According to HSE06, interstitial Fe in diamond cubic Si [Fd-3m] (charge 0, spin 1, about Td symmetry, nucleus: Si with 4 Si at 2.35 to 2.38 Å and 1 Fe at 2.74 Å, 2.74 Å from the atom with the most spin, mean of 6 alike) (remark: the isotropic part lacks core polarization) has an isotropic ²⁹Si hyperfine coupling a of -6.16 MHz and an axial ²⁹Si hyperfine coupling b (A∥ = a + 2b) of 1.23 MHz.

At the transition-state theory on rev-vdW-DF2//r²SCAN+rVV10 level, butanethiol adsorbed on H/Co(0001) (θ = 1 ML, fcc hollows) (0.84 nm² surface unit cell, gas-phase pressure of 10 Pa) (remark: not checked against measurements) shows a log10 of the equilibrium fractional coverage by the intact molecule, ignoring reactions (250 °C) of -8.1.